gallium monophosphide (F-43m, no. 216), lattice P atom given an initial recoil energy, individual trajectory, 144-atom cell, T = 0 K, struck atom bound to 4 Ga atoms and given 14.3 eV of kinetic energy, directed about 3° from [-1-1-1] and 3° from the direction of a bonding partner, Ga atom 2.4 Å forward along the recoil axis at a lateral offset of 0.1 Å / RPBE on r²SCAN geometries (remark: not checked against measurements) / excess energy of the relaxed damaged cell over the undamaged cell 5.65 eV